DFT-r2SCAN run on tetragonal Y5Ir2In (space group I4/mcm, tetragonal), 193Ir Mössbauer resonance finished: electric quadrupole splitting at the iridium nucleus = -2.32 mm/s, EFG tensor eigenvalue V_zz for Ir = -15.0 ×10²¹ V/m², η of the EFG at Ir = 0.21
r2SCAN + SOC run on CoNiIr2 (space group Cm) finished: MCA constant = 3.63 MJ/m³, MCA energy = 1.1 meV per magnetic atom
DFT-HSE06 run on orthorhombic Ta2Pt3Se8 (space group Pbam, orthorhombic), Mo_Ta defect (remark: further charges may be stable) finished: donor level (+/0) above E_v = 0.64 eV, donor level (+/0) below E_c = 0.53 eV
DFT-r2SCAN run on tetragonal Mg8Au (space group I4/mmm, tetragonal), 197Au Mössbauer resonance finished: electric quadrupole splitting at the gold nucleus = 0.62 mm/s, EFG tensor eigenvalue V_zz for Au = 5.86 ×10²¹ V/m², η of the EFG at Au = 0.00
DFT-r2SCAN run on Pd12Cu6Au (space group R-3) finished: EFG tensor eigenvalue V_zz for Au = -1.61 ×10²¹ V/m², η of the EFG at Au = 0.00
DFT-r2SCAN run on Ti2VAuC (space group P4/mmm) finished: EFG tensor eigenvalue V_zz for Au = 1.17 ×10²¹ V/m², η of the EFG at Au = 0.11, absolute value of eQV_zz/h at the gold nucleus = 15.5 MHz, highest NQR transition frequency for Au = 7.78 MHz
r2SCAN+rVV10 with HSE06 band edges run on monolayer BiOBr in contact with PdTe2 (remark: this method failed a lab check: a barrier's change between two contacts, against spectra) finished: barrier height Φ_Bn = -0.171 eV
DFT-HSE06 run on tetragonal PrBi2O4I (space group P4/mmm, tetragonal) (remark: 4f levels left out) finished: computed E_g^SOC = 1.62 eV, computed minimum direct band gap with spin-orbit coupling = 1.83 eV